Simulation summary

r2SCAN run on ZnFe9 (Cmmm) (remark: the magnetic order is undecided) finished: largest atomic moment = 2.81 μB, magnetisation = 0.00 T, size of the spin polarisation at Fermi level = 0.00 %, lead of parallel spins over the best other order = -1 meV per magnetic atom